Simulation summary

Calculations on the (S_N + Hf_Al) complex in 2H-AlN (charge 0, spin 1, about C3v symmetry, nucleus: Al with 4 N at 1.84 to 1.91 Å, 3.2 Å from the atom with the most spin, mean of 6 alike) with PBEsol on HSE06 geometries (remark: the isotropic part lacks core polarization) yield an isotropic ²⁷Al hyperfine coupling a of 3.81 MHz and an axial ²⁷Al hyperfine coupling b (A∥ = a + 2b) of -0.65 MHz.
With PBEsol on HSE06 geometries, we obtain for Ru on Al's site in α-Al2O3 (R-3c) (charge +2, spin 3/2, about C3 symmetry, nucleus: Al with 6 O at 1.80 to 2.06 Å, 2.88 Å from the atom with the most spin, mean of 3 alike) (remark: the isotropic part lacks core polarization) an isotropic ²⁷Al hyperfine coupling a of 5.73 MHz and an axial ²⁷Al hyperfine coupling b (A∥ = a + 2b) of 1.00 MHz.